cubic La2O3 [Ia-3], interstitial Al, in the growth that favours it most, with chemical potentials relative to the elements of -0.44 eV for Al by r²SCAN with HSE06 band edges (remark: a lower state may be missing; not checked against measurements) -> formation energy with Fermi level at valence band top (charge +3) -9.28 eV, formation energy with Fermi level in mid gap -1.90 eV
Al₈SbAs₇ [F4̄3m], Sc_Al defect, site 16e of an ordered alloy, 4 As neighbours, ⟨d⟩ = 2.48 Å, most favourable growth regime, elemental-referenced chemical potentials of -1.94 eV (Sc) and 0 eV (Al) by r²SCAN with HSE06 band edges (remark: the defect may not keep this charge in a larger cell; not checked against measurements) -> formation energy with Fermi level at valence band top (charge -1) 3.35 eV
MgZn₃Se₄ [P4̄3m], Cᵢ defect, chemically ordered alloy, growth conditions giving the lowest formation energy, Δμ(C) = 0 eV with respect to elemental C by r²SCAN with HSE06 band edges (remark: a lower state may be missing; an unsure finite-size correction; not checked against measurements) -> formation energy with Fermi level at valence band top (charge +4) 3.99 eV
Al7BN8 [Cm], Ca on Al's site, an ordered alloy, on the 4b site with 4 N neighbours at a mean 1.90 Å, in the growth that favours it most, with chemical potentials relative to the elements of -1.53 eV for Ca and -2.23 eV for Al by r²SCAN with HSE06 band edges (remark: the host itself is unstable; the chemical potentials are unsure; not converged with the cell's size; not checked against measurements) -> formation energy with Fermi level at valence band top (charge +2) 1.08 eV
YAl₃N₄ [Cm], substitutional vanadium impurity at the Al site, ordered alloy, Wyckoff position 2a, neighbors: 4 N, mean distance 1.95 Å, optimal growth conditions for incorporation on this site, element-referenced chemical potentials V: -0.57 eV, Al: -1.12 eV by r²SCAN with HSE06 band edges (remark: the host itself is unstable; the chemical potentials are unsure; not checked against measurements) -> formation energy with Fermi level at valence band top (charge +2) -3.08 eV, formation energy with Fermi level at valence band top (charge +1) -1.45 eV, formation energy with Fermi level at valence band top (charge 0) 0.71 eV, formation energy with Fermi level at valence band top (charge -1) 4.32 eV, formation energy with Fermi level at valence band top (charge -2) 8.74 eV, formation energy with Fermi level in mid gap 0.40 eV
stibnite antimony(III) sulfide, Oᵢ defect, at the chemical-potential limit giving the lowest formation energy, Δμ(O) = -1.96 eV (elemental reference) by r²SCAN+rVV10 with HSE06 band edges (remark: a lower state may be missing; not checked against measurements) -> formation energy with Fermi level at valence band top (charge -2) 2.64 eV, formation energy with Fermi level in mid gap 0.82 eV
2H-molybdenum(IV) selenide [P6₃/mmc], Ni_Mo defect, best-case growth conditions for incorporation, μ_Ni = -0.5 eV and μ_Mo = -1.7 eV with the elemental standard states as zero by r²SCAN+rVV10 with HSE06 band edges (remark: not checked against measurements) -> formation energy with Fermi level at valence band top (charge +1) 2.49 eV, formation energy with Fermi level at valence band top (charge 0) 2.67 eV, formation energy with Fermi level at valence band top (charge -1) 3.29 eV, formation energy with Fermi level at valence band top (charge -2) 4.46 eV, formation energy with Fermi level in mid gap 2.60 eV
galena (lead sulphide), Mgᵢ defect, at the chemical-potential limit giving the lowest formation energy, Δμ(Mg) = -2.06 eV (elemental reference) by r²SCAN+rVV10 with HSE06 band edges + a hydrogenic model with r²SCAN's band mass (remark: a lower state may be missing; not checked against measurements) -> formation energy with Fermi level at valence band top (charge +1) 1.50 eV, formation energy with Fermi level at valence band top (charge 0) 2.31 eV
wurtzite cadmium(II) selenide [P6₃mc], Er_Cd defect, μ_Er = 0 eV and μ_Cd = 0 eV, referenced to the elements by r²SCAN+rVV10 with HSE06 band edges + a hydrogenic model with r²SCAN's band mass (remark: the guest's 4f shell is frozen; not checked against measurements) -> formation energy with Fermi level at valence band top (charge 0) -2.15 eV
zeta-niobia, Hf_Nb defect, using elemental reference phases for the atomic chemical potentials by HSE06 hybrid DFT (remark: a hybrid suits this metal reservoir poorly; not checked against measurements) -> formation energy with Fermi level at valence band top (charge +1) -0.97 eV
MgZnSe2 [P-4m2], Bi on Se's site, an ordered alloy, in the growth that favours it most, with chemical potentials relative to the elements of 0 eV for Bi and -1.66 eV for Se by r²SCAN+rVV10 with HSE06 band edges (remark: not checked against measurements) -> formation energy with Fermi level at valence band top (charge +2) 0.64 eV, formation energy with Fermi level at valence band top (charge +1) 0.91 eV, formation energy with Fermi level at valence band top (charge 0) 1.91 eV, formation energy with Fermi level at valence band top (charge -1) 3.74 eV, formation energy with Fermi level in mid gap 1.91 eV
α-aluminum trifluoride, As_F defect, using elemental reference phases for the atomic chemical potentials by HSE06 hybrid DFT (remark: not checked against measurements) -> formation energy with Fermi level at valence band top (charge +2) 0.04 eV
β-Ga2O3 [C2/m], Mg on Ga's site, on the 4i site with 6 O neighbours at a mean 2.00 Å, with the pure elements as reservoirs by HSE06 hybrid DFT (remark: not checked against measurements) -> formation energy with Fermi level at valence band top (charge +1) -0.01 eV
monoclinic As2Se3 [P21/c], Pt on As's site, on the 4e site with 3 Se neighbours at a mean 2.42 Å, in the growth that favours it most, with chemical potentials relative to the elements of -1.24 eV for Pt and -0.28 eV for As by r²SCAN+rVV10 with HSE06 band edges (remark: not checked against measurements) -> formation energy with Fermi level at valence band top (charge +3) 2.03 eV, formation energy with Fermi level at valence band top (charge +1) 1.43 eV, formation energy with Fermi level at valence band top (charge 0) 1.98 eV, formation energy with Fermi level at valence band top (charge -1) 3.21 eV, formation energy with Fermi level at valence band top (charge -2) 4.80 eV, formation energy with Fermi level at valence band top (charge -3) 6.30 eV
BiSbTe₃ [P2/m], Ag_Bi defect, ordered alloy, under the most favorable growth conditions for the defect, Δμ_Ag = -0.12 eV and Δμ_Bi = -0.67 eV relative to the elemental phases by r²SCAN+rVV10 with HSE06 band edges (remark: an unsure finite-size correction; not checked against measurements) -> formation energy with Fermi level at valence band top (charge -2) 0.61 eV, formation energy with Fermi level in mid gap 0.01 eV
B-Ta2O5 [C2/c], Be on Ta's site, in the growth that favours it most, with chemical potentials relative to the elements of -4.85 eV for Be and -8.07 eV for Ta by r²SCAN with HSE06 band edges (remark: not checked against measurements) -> formation energy with Fermi level at valence band top (charge +2) 2.08 eV
ScAl7N8 [Cm], B on N's site, an ordered alloy, on the 2a site with 4 Al neighbours at a mean 1.94 Å, with the pure elements as reservoirs by HSE06 hybrid DFT (remark: an unsure finite-size correction; not checked against measurements) -> formation energy with Fermi level at valence band top (charge +6) -2.50 eV
zinc-blende ZnS, Asᵢ defect, at the chemical-potential limit giving the lowest formation energy, Δμ(As) = 0 eV (elemental reference) by r²SCAN with HSE06 band edges (remark: a lower state may be missing; an unsure finite-size correction; the guest may have taken a host atom's site; not checked against measurements) -> formation energy with Fermi level at valence band top (charge +3) 1.36 eV
fluorite calcium difluoride, Er_Ca defect, μ_Er = 0 eV and μ_Ca = 0 eV, referenced to the elements by r²SCAN with HSE06 band edges (remark: the guest's 4f shell is frozen; not checked against measurements) -> formation energy with Fermi level at valence band top (charge +1) -6.41 eV, formation energy with Fermi level at valence band top (charge -1) 11.83 eV, formation energy with Fermi level in mid gap -1.69 eV
rhombohedral perovskite lanthanum aluminum oxide, Wᵢ defect, using elemental reference phases for the atomic chemical potentials by HSE06 hybrid DFT (remark: a lower state may be missing; a hybrid suits this metal reservoir poorly; not checked against measurements) -> formation energy with Fermi level at valence band top (charge +2) 3.97 eV, formation energy with Fermi level at valence band top (charge +1) 7.58 eV, formation energy with Fermi level at valence band top (charge 0) 11.82 eV, formation energy with Fermi level at valence band top (charge -1) 16.50 eV
2H-molybdenum(IV) telluride, Hᵢ defect, at the chemical-potential limit giving the lowest formation energy, Δμ(H) = -0.71 eV (elemental reference) by r²SCAN+rVV10 with HSE06 band edges (remark: not checked against measurements) -> formation energy with Fermi level at valence band top (charge +1) 0.42 eV, formation energy with Fermi level at valence band top (charge 0) 1.41 eV, formation energy with Fermi level at valence band top (charge -1) 2.74 eV, formation energy with Fermi level in mid gap 1.02 eV
rhombohedral molybdenum(IV) sulfide, Ca_Mo defect, best-case growth conditions for incorporation, μ_Ca = -4.95 eV and μ_Mo = -2.97 eV with the elemental standard states as zero by r²SCAN+rVV10 with HSE06 band edges (remark: not checked against measurements) -> formation energy with Fermi level at valence band top (charge 0) 5.04 eV, formation energy with Fermi level at valence band top (charge -1) 5.25 eV, formation energy with Fermi level at valence band top (charge -2) 5.98 eV, formation energy with Fermi level in mid gap 4.54 eV
luzonite Ga₃AlAs₄ [P4̄3m], Agᵢ defect, chemically ordered alloy, growth conditions giving the lowest formation energy, Δμ(Ag) = 0 eV with respect to elemental Ag by r²SCAN with HSE06 band edges (remark: a lower state may be missing; the guest may have taken a host atom's site; not checked against measurements) -> formation energy with Fermi level at valence band top (charge -1) 4.21 eV
InAl3P4 [P-43m], Fe on In's site, an ordered alloy, in the growth that favours it most, with chemical potentials relative to the elements of -0.14 eV for Fe and 0 eV for In by r²SCAN with HSE06 band edges (remark: not checked against measurements) -> formation energy with Fermi level at valence band top (charge +2) 1.78 eV, formation energy with Fermi level at valence band top (charge 0) 1.46 eV, formation energy with Fermi level at valence band top (charge -1) 2.86 eV, formation energy with Fermi level at valence band top (charge -2) 5.43 eV, formation energy with Fermi level in mid gap 1.46 eV
InAlP₂ [P4̄m2], Mn_Al defect, best-case growth conditions for incorporation, μ_Mn = -0.71 eV and μ_Al = -0.98 eV with the elemental standard states as zero by r²SCAN with HSE06 band edges (remark: not converged with the cell's size; not checked against measurements) -> formation energy with Fermi level at valence band top (charge +1) 0.89 eV
Bi3SbTe6 [R-3m], interstitial Cr, an ordered alloy, in the growth that favours it most, with chemical potentials relative to the elements of -0.82 eV for Cr by r²SCAN+rVV10 with HSE06 band edges (remark: a lower state may be missing; not checked against measurements) -> formation energy with Fermi level at valence band top (charge +3) 0.49 eV, formation energy with Fermi level at valence band top (charge +2) 0.55 eV, formation energy with Fermi level at valence band top (charge +1) 0.84 eV, formation energy with Fermi level in mid gap 1.19 eV
Ga₃AlP₄ [P4̄3m], Wᵢ defect, chemically ordered alloy, growth conditions giving the lowest formation energy, Δμ(W) = 0 eV with respect to elemental W by r²SCAN with HSE06 band edges (remark: a lower state may be missing; an unsure finite-size correction; not checked against measurements) -> formation energy with Fermi level at valence band top (charge +3) 3.03 eV
rutile germanium oxide, Nb_Ge defect, best-case growth conditions for incorporation, μ_Nb = -3.3 eV and μ_Ge = 0 eV with the elemental standard states as zero by r²SCAN with HSE06 band edges (remark: not checked against measurements) -> formation energy with Fermi level at valence band top (charge +1) -1.77 eV, formation energy with Fermi level in mid gap 0.11 eV
zinc-blende indium monoantimonide, Ptᵢ defect, at the chemical-potential limit giving the lowest formation energy, Δμ(Pt) = -1.27 eV (elemental reference) by r²SCAN+rVV10 with HSE06 band edges (remark: an unsure finite-size correction; a lower state may be missing; not checked against measurements) -> formation energy with Fermi level at valence band top (charge 0) 2.28 eV, formation energy with Fermi level in mid gap 2.28 eV
cubic aluminium antimonide, Arᵢ defect, at the chemical-potential limit giving the lowest formation energy, Δμ(Ar) = 0 eV (elemental reference) by r²SCAN+rVV10 with HSE06 band edges (remark: a lower state may be missing; not checked against measurements) -> formation energy with Fermi level at valence band top (charge 0) 3.04 eV, formation energy with Fermi level in mid gap 3.04 eV
InAl₃As₄ [P4̄3m], Cl_As defect, ordered alloy, under the most favorable growth conditions for the defect, Δμ_Cl = -2.24 eV and Δμ_As = -0.78 eV relative to the elemental phases by r²SCAN with HSE06 band edges (remark: the defect may not keep this charge in a larger cell; not checked against measurements) -> formation energy with Fermi level at valence band top (charge -1) 4.98 eV
bixbyite scandium(III) oxide, Niᵢ defect, at the chemical-potential limit giving the lowest formation energy, Δμ(Ni) = 0 eV (elemental reference) by r²SCAN with HSE06 band edges (remark: a lower state may be missing; not checked against measurements) -> formation energy with Fermi level at valence band top (charge +3) -3.75 eV, formation energy with Fermi level at valence band top (charge +2) -3.10 eV, formation energy with Fermi level at valence band top (charge +1) 0.01 eV, formation energy with Fermi level at valence band top (charge 0) 3.61 eV, formation energy with Fermi level in mid gap 2.59 eV